DFT results

[PBEsol] CoCuSi2(100) surface [No. 31], 8.5 Å thick film: mean distance to the nearest neighbour = 2.250 Å, distance between the film's outermost nuclei = 6.805 Å, shortest distance between two atoms = 2.194 Å
[PBEsol] Cu2FN [No. 115], neutral vacancy on the Cu sublattice (V_Cu), 32-site supercell: mean outward shift of the defect site's first shell of neighbours = 0.022 Å, largest shift of a host atom = 0.267 Å
[r²SCAN] IrZr2 [No. 140]: lattice constant a = 6.504 Å, lattice constant c = 5.787 Å, density = 10.17 g/cm³, mean distance to the nearest neighbour = 2.805 Å, shortest distance between two atoms = 2.805 Å; vs expt.: a = 6.51, c = 5.62 Å (C16)
[PBE+D3(BJ)] NbW2S3Se3 [Cm], sheet, 2 layers: density of states within about 0.2 eV of the Fermi level = 0.408 states/eV per atom
[PBE] ordered Cd0.5Hg0.5Se0.5Te0.5(11-20) surface [No. 156], 9.1 Å thick film: ionization energy = 5.46 eV
[HSE06@PBE] ordered AlSb0.5P0.1As0.4 [No. 1]: calculated widest gap near the Fermi level = 1.642 eV, calculated gap between filled and empty levels = 1.642 eV
[PBE] γ-Si3N4 [Fd-3m], neutral N vacancy, 28-atom cell, N-rich: formation energy = 4.87 eV
[PBEsol] ordered Sc0.5Ga0.5N(10-10) surface [No. 166], 5.4 Å thick film: ionization energy = 3.57 eV